Simulation summary

| Compound | Symmetry | System | Method | Density of states within about 0.4 eV of the Fermi level [states/eV per atom] |
|---|---|---|---|---|
| IrSr$_{2}$N$_{2}$ | I4/mmm | v$_\text{N}$[0], 25-atom simulation cell | r²SCAN | 0.685 |
| Co$_{3}$Ru$_{3}$Mo$_{2}$ | P-6m2 | - | PBEsol | 0.946 |
| Zn$_{7}$Cu$_{2}$La$_{3}$ | C2/m | - | HISS | 0.486 |
| PtTaGe | Pnma | - | PBEsol | 0.549 |